Calculated properties

When KRbY2Cd2As4 [Cm] is calculated with PBE (remark: doubtful: it includes the strain energy of another functional's geometry), the energy of mixing ΔE_mix (reference states: RbYCdAs2 and KYCdAs2, both in space group Cmc21) is 0.675 meV atom⁻¹.